1. magnesium gallium aluminum oxide (MgGaAlO4) (Imma), (110) surface: r²SCAN surface energy 1.71 J/m2
2. Sc6VO12 (R-3), (21-31) surface: r²SCAN surface energy 0.78 J/m2
3. lead titanium oxide (PbTiO3) (Amm2), (100) surface: r2SCAN+rVV10 surface energy 1.07 J/m2
4. NdP3O9·3H2O (10-11) (P-6): r²SCAN (remark: perhaps lowered by a distortion) surface energy 0.54 J/m2